Compound	Space group	Case	Theory	Remark	Result
one Zr atom on free-standing pristine monolayer 1T-PtS2	-	-	RPBE on r²SCAN+rVV10 geometries	the same calculation in r2SCAN+rVV10 missed its lab check; may not be converged	transition-state energy for penetration relative to the free atom -4.37 eV
SiH3N(CH3)2* dissociation into SiH2N(CH3)2* and H* on Si-terminated NiSi2(111) with 15.6 preadsorbed Ni atoms per nm²	-	in-plane cell area 1.15 nm²	harmonic transition-state theory on optB88-vdW//rev-vdW-DF2	the same calculation in rev-vdW-DF2 missed its lab check on clean surfaces' barriers; may be too fast, as any rise to the separated fragments isn't counted	log10(k1/s⁻¹), forward step, T = 200 °C 7.3; log10(k1/s⁻¹), forward step, T = 300 °C 8.3; log10(k1/s⁻¹), forward step, T = 400 °C 9.0; log₁₀ of the surface reaction probability per collision from the gas phase at 300 °C 0.0
individual Mg adatom at the Ir(111) B-step with triangular microfacets	-	-	transition-state theory on RPBE with r²SCAN+rVV10's prefactor	the same calculation in r2SCAN+rVV10 missed its lab check on barriers	Γ_hop per path for step descent at 25 °C 3.4e+06 s⁻¹; Γ_hop per path for step descent at 100 °C 5.5e+07 s⁻¹; Γ_hop per path for step descent at 250 °C 1.3e+09 s⁻¹; Γ_hop per path for step descent at 400 °C 7.5e+09 s⁻¹
HfZrO4	No. 7	N(O)–Y(Zr) pair, polar orthorhombic phase, Hf and Zr in alternate (001) planes, charge +3, spin 1/2, on the O site with 1 Hf and 2 Zr at a mean 2.11 Å, about C1 symmetry, nucleus: N with 2 O at 1.33 to 1.35 Å, 2 Hf at 2.25 to 2.72 Å and 1 Y at 2.35 Å, part of the defect and with the most spin	PBEsol on HSE06 geometries	-	isotropic hyperfine parameter A_iso of ¹⁴N 16.5 MHz; ¹⁴N anisotropic hyperfine constant b (A∥ = a + 2b) 29.2 MHz; ¹⁴N nuclear quadrupole coupling constant 4.79 MHz; Voronoi spin population of the atom 0.478 electrons
Ge (Fd-3m) doped with 0.781 at.% substitutional Be (3.4×10²⁰ cm⁻³)	-	neutral dopants in a periodic supercell, undoped r2SCAN lattice parameters, without SOC, CBM taken at L	TASK on r²SCAN geometries	the same calculation in HSE06 missed its lab check	shift of the absorption edge to higher energy 0.627 eV; optical m* for p-type carriers 0.270 m₀; plasma energy Ep without background dielectric screening 1.87 eV
adsorbate-free AlN(10-10)	-	gain peak (mostly the antisymmetric deformation of CH3 bonded to Al and Si) in the infrared difference spectrum (after less before, reacting groups only, field normal to the surface, 20 cm-1 line width) of the step SiMe3(NMe2) → SiMe3* + NMe2*, in-plane cell area of 0.9 nm²	r²SCAN+rVV10	not checked against measurements; the product may have lower forms	infrared intensity per cell of a single line as high as the gain peak 3.2 km/mol
Co(CH2CHCH2)(CO)3* dissociation into Co(CH2CHCH)(CO)3* and H* on Si-terminated CoSi2(111) with 6.1 preadsorbed I atoms per nm²	-	in-plane cell area 1.49 nm²	RPBE//rev-vdW-DF2	the barrier may be far too high, as the path may not begin at the reactant's lowest pose; the layer rearranges into a higher form than its reference, and a lower one may exist; the search may have missed a lower arrangement of the layer; the reactant is unbound in this method, so this means little	intrinsic activation energy of the surface step, from the adsorbed reactant 2.83 eV
clean AlN(11-20) slab	-	neutral Zn atom on Al's site, in-plane supercell area of 1.07 nm²	rev-vdW-DF2//r²SCAN+rVV10	r2SCAN+rVV10 missed its lab check	segregation energy, L5 → L1, negative if favored -0.98 eV; segregation energy from the fifth atomic layer to the second atomic layer (negative if favourable) -0.11 eV; E_seg(5→3), negative when segregation is favoured -0.12 eV; segregation energy from the fifth atomic layer to the fourth atomic layer (negative if favourable) 0.01 eV
Zr_Si substitutional defect near the interface of Hf0.5Zr0.5O2(100) in its orthorhombic phase on amorphous SiO2	-	1.5 Å from interface 1 in a-SiO2, coordinated by 4 O	HSE06	one site in one model	net magnetic moment (spin only) in charge state 0 0.00 Bohr magnetons; nearest-neighbor distance of the Zr atom, to O, charge state 0 1.908 Å; atomic charge of Zr in the intrinsic atomic orbital basis, charge state 0 1.62 e
Ta4N3	No. 139	vanadium-for-Ta substitution, NaCl-type lattice with ordered vacancies, most favourable of the nonequivalent sites	RPBE on r²SCAN geometries	-	atomic magnetic moment of vanadium 0.28 Bohr magnetons
reaction Ti(N(CH3)2)2Cl2* → Ti(CH3NCH2)(N(CH3)2)Cl2* + H* on Al-terminated Al3Ti(110) precovered with 2.9 CH3CH(CH2)CH3 per nm²	-	in-plane cell area 1.4 nm²	harmonic transition-state theory on rev-vdW-DF2	this method missed its lab check on clean surfaces' barriers; the layer rearranges into a higher form than its reference, and a lower one may exist; the search may have missed a lower arrangement of the layer; may be too fast, as any rise to the separated fragments isn't counted	log10(k1/s⁻¹), forward step, T = 200 °C -1.4; log10(k1/s⁻¹), forward step, T = 300 °C 1.2; log10(k1/s⁻¹), forward step, T = 400 °C 3.0; log10 of the reactive sticking probability at 300 °C, assuming no blocking by the layer -13.0
Si	No. 227	interstitial Si at the perfect 60° dislocation, Burgers vector 1/2⟨110⟩, line along ⟨110⟩, glide plane (111), core structure: glide set, with a 5/7 ring and its core atoms paired along the line, one defect per 15.4 Å of line	r²SCAN	this method missed its lab check	defect–dislocation binding energy at EF = EV + 0.21 eV, positive for attraction 1.86 eV; defect–dislocation binding energy at EF = EV + 0.34 eV, positive for attraction 2.12 eV
baddeleyite (ZrO2)	-	Nb(Zr)–Si(Zr) pair, charge -1, spin 1, about C1 symmetry, nucleus: O with 2 Zr at 2.04 to 2.12 Å and 1 Nb at 2.18 Å, 2.18 Å from the atom with the most spin	r²SCAN on HSE06 geometries	in a test radical the isotropic part was over 25% off the all-electron value	Fermi contact hyperfine coupling a_iso of ¹⁷O -1.35 MHz; anisotropic ¹⁷O hyperfine coupling constant b (A∥ = a + 2b) 1.67 MHz
bare MgO(100)	-	etch step NF3(g) → F (on 1 Mg) + NF2 (on 3 Mg and 1 O), with the surface's O-Mg and Mg-O parted (NF3 breaking its N-F bond), 1.41 nm² cell	r²SCAN+rVV10	charges from the smooth valence density	transition-state Bader charge q of the reacting magnesium atom 1.69 e; transition-state Bader charge q of the reacting oxygen atom -1.32 e; transition-state Bader charge q of the reacting nitrogen atom 0.72 e; transition-state Bader charge q of the reacting fluorine atom -0.58 e
interstitial O near the interface of Al2O3 on GaN(0001)	-	0.1 Å into the amorphous Al2O3 from interface 2, the N face, (000-1), of GaN against Al2O3, bonded to 3 Al at charge 0, bonded to 3 Al at charge -2	TASK	one site in one model; includes a wider rearrangement of the stack; the defect moves or rebonds away from this site; not converged with the cell's size; its depth differs with its charge; the same calculation in HSE06 missed its lab check	defect transition level (0/-2) above EV of GaN 0.79 eV
a-In-Zn-O (cation ratio In:Zn = 5:1)	-	O atom (bonded to 2 In and 1 Zn; to 3 In and 1 Zn without the defect; 3.67 Å from the defect) at interstitial H (charge +1; as a hydroxyl; nearest metals In at 2.6 Å, In at 2.6 Å, In at 2.6 Å, In at 2.8 Å and Zn at 2.8 Å)	HSE06 on r²SCAN geometries	such values missed their lab check; a learned potential made the glass; includes a lasting rearrangement of the glass	C_Q (e²qQ/h) of ¹⁷O 5.58 MHz
α-cristobalite SiO2(101) with 4.9 single silanols per nm²	-	reaction O-SiH3* + H2O2 → O-SiH2(OH)* + H2O (oxidant's insertion; following O-H* + SiH3(NiPr2) → O-SiH3* + HNiPr2; the grafted Si is bonded to one O of the surface), 1.63 nm² cell	HSE06-D3(BJ)//r²SCAN+rVV10	not checked against measurements	forward reaction barrier from the adsorbed state 1.11 eV
pre-reactive complex of the abstraction Zn(CH3)2 + NH2 → Zn(CH2)(CH3) + NH3 in the gas phase	-	doublet state	ωB97X-D3(BJ)	-	length of the C–H bond that is cleaved in the reaction 1.09 Å; Mayer bond order of the C–H bond broken in the reaction 0.97; N-H internuclear distance for the bond formed in going from reactants to products 3.06 Å; nitrogen-hydrogen bond order from Mayer analysis for the bond that the reaction forms 0.00
non-polar orthorhombic (Pbcn) HfO2 with Y on 6.25% of the cation sites and compensating vacancies on 1.56% of the O sites, with the dopants filling adjacent cation planes in turn, normal to the polar phase's c axis	-	stress-free, Hf30Y2O63 cell	r²SCAN	-	shortest axis of the pseudocubic unit cell 4.944 Å; middle pseudocubic lattice parameter 5.230 Å; long-axis lattice parameter of the pseudocubic cell 5.711 Å
atomic Al adsorbed on Al/Co-terminated CoAl(110) precovered with 6.6 O per nm²	-	in-plane cell area 0.91 nm²	rev-vdW-DF2	this method missed its lab check on clean surfaces	E_form relative to bulk Al -0.93 eV; ΔE_ads relative to the clean surface (positive = weaker adsorption) -0.37 eV
amorphous In-Ga-Zn oxide (In:Ga:Zn = 10:1:1)	-	In atom (bonded to 5 O; 3.62 Å from the defect) at an O vacancy holding two H (charge 0; as two H on metals; the missing O was bonded to 2 Ga and 1 Zn; nearest metals Ga at 1.6 Å, Ga at 2.1 Å, Zn at 2.1 Å, Ga at 3.2 Å and In at 3.5 Å)	LAK on r²SCAN geometries	such values missed their lab check, which had only other elements; a learned potential made the glass; includes a lasting rearrangement of the glass	¹¹⁵In quadrupolar coupling constant C_Q -265 MHz
gaseous AuCl(PMe3)	-	name: chloro(trimethylphosphine)gold	binary-encounter-Bethe (BEB) theory on G0W0 levels//ωB97X-D3(BJ)	not checked against measurements	ionization rate constant Kiz for Maxwellian electrons at Te = 2 eV 8.3e-16 m³/s; ionization rate constant Kiz for Maxwellian electrons at Te = 3 eV 6.1e-15 m³/s; ionization rate constant Kiz for Maxwellian electrons at Te = 5 eV 3.6e-14 m³/s; ionization rate constant Kiz for Maxwellian electrons at Te = 10 eV 1.8e-13 m³/s
amorphous In-Ga-Zn-O (In:Ga:Zn = 1:4:1)	-	O atom (neighbours Ga at 1.84 Å (which has 4 O), Ga at 1.88 Å (3 O), Ga at 2.12 Å (5 O); 2.75 Å from the defect) at an O vacancy with one H 2.2 Å away (charge 0; as H on metal; the missing O was bonded to 3 Ga; the metals nearest to the vacant site are Ga at 1.6 Å, Ga at 1.7 Å, Ga at 2.4 Å, Ga at 3.7 Å and Ga at 3.7 Å)	HSE06 on r²SCAN geometries	not checked against measurements; a learned potential made the glass; this form is never the stable one in HSE06	¹⁷O isotropic hfcc -30.3 MHz; ¹⁷O hyperfine coupling Axx (smallest-magnitude principal value) -20.5 MHz; intermediate-magnitude principal value of the ¹⁷O hyperfine tensor -20.8 MHz; largest-magnitude principal value of the ¹⁷O hyperfine tensor -49.5 MHz
shorted Pt(111)/w-Al0.67Sc0.33N(0001)/W(110) stack, listed bottom/film/top	-	8 cation planes thick, ordered alloy with zigzag chains of the rarer cation, fcc Pt and bcc W strained to fit the film, abrupt single-domain model	PBEsol on r²SCAN+rVV10 geometries	not checked against measurements; an electrode reconstructed	difference in average electron barrier height of the two interfaces (polarization up minus down) -0.01 eV; energy per unit area for upward polarization relative to downward 1.85 J m-2
the aqueous reaction HF + Al(OH)2(OAlCl2(H2O))(H2O) → AlFCl2(H2O) + Al(OH)3(H2O)	-	undissociated molecules at 1 mol/L in pure water, no explicit solvent	ωB97M-V/C-PCM//B3LYP-D4	checked against only a few measurements	Gibbs free energy change for the reaction at 25 °C -0.4 kJ mol⁻¹
Si2N2O with an amorphous structure	-	reaction Si-O + H2S → Si-SH + H-O of one molecule with one Si-O bond, single site chosen for a low-energy TS and product: bond length 1.63 Å, Si under attack bound to 3 O and 1 N, departing O bound to 2 Si with a bond angle of 120°	transition-state theory on r²SCAN+rVV10	not checked against measurements; a learned potential made the glass; the attacked bond doesn't fully break; no tunnelling or back reaction	log10 of the frequency factor in s⁻¹ at 25 °C, zero-point term included 13.9; common logarithm of the rate constant in s⁻¹ at T = 400 °C, given a molecule neighboring the bond 8.9; log10(r/s⁻¹) for the per-bond rate r at 400 °C and an equilibrium gas pressure of 1 bar -0.3; log10 of the frequency factor in s⁻¹ at 400 °C, zero-point term included 13.2; common logarithm of the rate constant in s⁻¹ at T = 900 °C, given a molecule neighboring the bond 10.5; log10(r/s⁻¹) for the per-bond rate r at 900 °C and an equilibrium gas pressure of 1 bar 2.0
reaction Hf(NH2)Cp2* → HfCp2(NH)* + H* on Hf/N-terminated HfN(100)	-	-	optB88-vdW//rev-vdW-DF2	the same calculation in rev-vdW-DF2 missed its lab check	intrinsic activation energy of the surface step, from the adsorbed reactant 1.07 eV
zinc blende ZnS	No. 216	Ca(Zn)	DD-RSH-CAM	a charge may not be stable; a further charge may be stable	maximum stable charge state 2 e; lower limit of the stable charge states 0.00 e
cleavage of the Si–N bond in the silicon nitride model cluster Si(NH2)(OH)2-N(SiH3)2 by aqueous OH⁻ in the presence of N(CH3)4⁺	-	extra explicit H2O: 3, etchant: 1 mol/L, preassociated, mechanism: associative	LC-ωPBE-D3(BJ)/SMD//B3LYP-D4	this method missed its lab check; in ωB97M-V/SMD it lies below a neighboring minimum, so is no barrier from that side	ΔG‡ for H transfer via TS3 measured from the separated reactants at 25 °C 3.5 kJ mol⁻¹
SiH2Cl2* dissociation into SiHCl2* and H* on Si-terminated Mo3Si(110) with 14.8 preadsorbed F atoms per nm²	-	in-plane cell area 1.35 nm²	harmonic transition-state theory on rev-vdW-DF2	this method missed its lab check on clean surfaces' barriers; the surface itself rearranges; the layer rearranges into a lower form than its reference; it may split as it lands; the layer has a lower arrangement that the search missed; counts from the reactant's rearranged layer; may include a further rebuilding of the surface	log10(k1/s⁻¹), forward step, T = 200 °C -3.6; log10(k1/s⁻¹), forward step, T = 300 °C -1.0; log10(k1/s⁻¹), forward step, T = 400 °C 0.9
reaction [Mn(C2H7NO)(H2O)4]²⁺ ⇌ [Mn(C2H7NO)(OH)(H2O)3]⁺ + H⁺ in aqueous solution	-	ligand, in any protonation state: ethanolamine	r²SCAN-D4/SMD//B3LYP-D4 with 12 explicit outer waters	the same calculation in ωB97M-V/SMD missed its lab check; the method's mean absolute error on like measurements is 2.6 log units; a structure keeps a stray imaginary mode	pKa value at 25 °C 5.3
bare Ge(111)-(2×2) surface with adatoms	-	reaction SiH3CH3(g) → SiH3* + CH3* (dissociative adsorption; SiH3 goes to the Ge rest atom and CH3 to the Ge adatom) at an adatom and the nearest rest atom (bare Ge and bare Ge), A = 1.66 nm² per surface cell	HSE06-D3(BJ)//r²SCAN+rVV10	not checked against measurements	E_ads of the unreacted molecule (negative = bound) -0.46 eV; energy change on going from the separated reactants to the product -1.09 eV